r2SCAN meta-GGA predicts that Hf4NbPd3 (P4/mmm) has a hyperbolic window width of 0.00 eV and an average interband dielectric loss factor ε″ over the 800–2500 nm band of 51.
r2SCAN+U+rVV10 shifted to the HSE06 gap predicts that LiMnInCl4 (P21/m) has an absorption threshold for vertical transitions at α = 1 μm⁻¹ of 4.51 eV, a calculated absorption threshold measured from the band-gap energy of 0.11 eV, an absorption threshold for vertical transitions at α = 10 μm⁻¹ of 4.61 eV, an optical absorption coefficient for vertical transitions at a wavelength of 589 nm of 0.00 per μm and an ideal solar cell efficiency for a 0.5 μm thick absorber with direct absorption only of 0.0 %.
r2SCAN meta-GGA gives Sc4AgAu2Ga (R-3m) a resistivity × MFP, worst axis of 13.4 ×10⁻¹⁶ Ω m².
r2SCAN meta-GGA gives AuCuLaCa (F$\bar{4}$3m) a volume per atom of 24 Å³/atom.
r2SCAN meta-GGA predicts that Al$_7$Ag$_5$Y (Imm2) has a zz component of the Y electric-field-gradient tensor in its principal axis system of -1.06 ×10²¹ V/m² and a η$_Q$(Y) of 0.83.
r2SCAN+rVV10 shifted to the HSE06 gap predicts that PaPdLiTe$_3$ (P2$_1$/m) has a calculated absorption threshold measured from the band-gap energy of 0.38 eV, an absorption threshold for vertical transitions at α = 10 μm⁻¹ of 1.29 eV, an optical absorption coefficient for vertical transitions at a wavelength of 589 nm of 42 per μm and an ideal solar cell efficiency for a 0.5 μm thick absorber with direct absorption only of 14.0 %.
r2SCAN meta-GGA predicts that Ru$_2$Cr (Cm) has a mean Cr Bader volume of 10.4 Å³ and a mean Ru Bader volume of 14.8 Å³.
r2SCAN meta-GGA gives TiVW14 (Cmmm) a zz component of the V electric-field-gradient tensor in its principal axis system of -0.76 ×10²¹ V/m², a η$_Q$(V) of 0.73, a V NQCC (absolute value) of 0.957 MHz and a highest pure quadrupole resonance frequency of vanadium of 0.194 MHz.